DFT results

a shorted capacitor of wurtzite Al0.67Sc0.33N (0001) between Ti-ended TiN(111) electrodes, 8 cation planes thick, ordered alloy with zigzag chains of the rarer cation, rock-salt TiN strained to fit the film, single domain, with Si in place of all the outermost cations at its top interface, polarized toward the top interface
functional: PBEsol with a finer k-mesh on r2SCAN+rVV10 geometries
remark: the same calculation in HSE06 missed its lab check; the electrode is strained by up to 5.6%
electron barrier (interface that the polarization points away from): 0.47 eV
electron barrier (interface that the polarization points toward): 1.61 eV
hole barrier (interface that the polarization points away from): 2.36 eV
hole barrier (interface that the polarization points toward): 1.22 eV

(0001)-oriented wurtzite Zn0.67Mg0.33O between shorted (111)-oriented palladium electrodes, 8 cation planes thick, ordered alloy with zigzag chains of the rarer cation, fcc Pd strained to fit the film, abrupt single-domain model
functional: PBEsol with a finer k-mesh on r2SCAN+rVV10 geometries
remark: the same calculation in HSE06 missed its lab check; sensitive to spin
electron barrier (interface that the polarization points away from): 0.35 eV
electron barrier (interface that the polarization points toward): 0.56 eV
hole barrier (interface that the polarization points away from): 1.28 eV
hole barrier (interface that the polarization points toward): 1.06 eV

shorted metal-ferroelectric-metal structure of Pca2_1 ZrO2(001) with W(110) as top and bottom electrodes, 8 cation planes thick, bcc W strained to fit the film, abrupt single-domain model, polarization counted from cubic fluorite, with 1/2 O removed and 1/2 F added for each outermost cation at its top interface, polarized toward the top interface
functional: r2SCAN+rVV10
remark: the same calculation in HSE06 missed its lab check
electron barrier (interface that the polarization points away from): 1.58 eV
electron barrier (interface that the polarization points toward): 1.54 eV
hole barrier (interface that the polarization points away from): 2.84 eV
hole barrier (interface that the polarization points toward): 2.87 eV

a shorted capacitor of polar (Pca21) Hf0.5Zr0.5O2 (001) between Ti-ended TiN(111) electrodes, 8 cation planes thick, ordered alloy, rock-salt TiN strained to fit the film, abrupt single-domain model, polarization counted from cubic fluorite, with 1/2 O added for each outermost cation at its top interface, polarized away from the top interface
functional: LDA on r2SCAN+rVV10 geometries
remark: the same calculation in HSE06 missed its lab check; the film became distorted at an interface
electron barrier (interface that the polarization points away from): 0.64 eV
electron barrier (interface that the polarization points toward): 0.30 eV

shorted metal-ferroelectric-metal structure of Pca2_1 HfO2(001) with W(110) as top and bottom electrodes, 8 cation planes thick, bcc W strained to fit the film, abrupt single-domain model, polarization counted from cubic fluorite, with 1/2 O added for each outermost cation at its top interface, polarized toward the top interface
functional: TASK on r2SCAN+rVV10 geometries
remark: the same calculation in HSE06 missed its lab check
electron barrier (interface that the polarization points away from): 2.30 eV
electron barrier (interface that the polarization points toward): 2.63 eV
hole barrier (interface that the polarization points away from): 3.55 eV
hole barrier (interface that the polarization points toward): 3.22 eV

shorted metal-ferroelectric-metal structure of Pca2_1 Hf0.5Zr0.5O2(001) with O-terminated IrO2(100) as top and bottom electrodes, 8 cation planes thick, ordered alloy, rutile IrO2 strained to fit the film, abrupt single-domain model, polarization counted from cubic fluorite, with 1/2 N added for each outermost cation at its top interface, polarized toward the top interface
functional: TASK on r2SCAN+rVV10 geometries
remark: the same calculation in HSE06 missed its lab check
electron barrier (interface that the polarization points away from): 4.14 eV
electron barrier (interface that the polarization points toward): 3.25 eV
hole barrier (interface that the polarization points away from): 1.15 eV
hole barrier (interface that the polarization points toward): 2.04 eV

(0001)-oriented wurtzite Al0.75Y0.25N between shorted (110)-oriented molybdenum electrodes, 8 cation planes thick, ordered alloy with zigzag chains of the rarer cation, bcc Mo strained to fit the film, single domain
functional: PBEsol on r2SCAN+rVV10 geometries
remark: the same calculation in HSE06 missed its lab check; the electrode is strained by up to 5.1%; an interface reacted
electron barrier (interface that the polarization points away from): 0.56 eV
electron barrier (interface that the polarization points toward): 1.24 eV
hole barrier (interface that the polarization points away from): 2.17 eV
hole barrier (interface that the polarization points toward): 1.50 eV

wurtzite Al0.86Sc0.14N(0001) film sandwiched between V-terminated VN(111) electrodes under short-circuit conditions, 8 cation planes thick, ordered alloy with zigzag chains of the rarer cation, rock-salt VN strained to fit the film, abrupt single-domain model
functional: PBEsol with a finer k-mesh on r2SCAN+rVV10 geometries
remark: the same calculation in HSE06 missed its lab check
electron barrier (interface that the polarization points away from): 0.94 eV
electron barrier (interface that the polarization points toward): 1.78 eV
hole barrier (interface that the polarization points away from): 2.49 eV
hole barrier (interface that the polarization points toward): 1.65 eV